Simulation summary

At the RPBE ΔSCF on r2SCAN+rVV10 geometries level, a surface Co atom (bonded to 9 Co, and to O of the adsorbate; 0.2 Å above the adsorbate-free surface's top heavy atom) beside intact adsorbed MeSO3H on adsorbate-free Co (0001) facet (adsorbate coverage of 1.19 per nm²) (remark: its lab check passed, but had no case like this; its calibration, in a metal, may not carry over; at best metastable, as a reacted form is lower; about the mean of a spin-split line) shows a Co 2p3/2 core-level binding energy (CLBE, Fermi-level reference, aligned to one measured peak) of 778.13 eV.